Calculations on Rb3AcV2O8 (P-3m1) with DFT-r2SCAN yield a net moment of 0.00 μB/atom.
With DFT-r2SCAN, we obtain for K3Fe4S6 (Fmm2) a net moment of 0.08 μB/atom.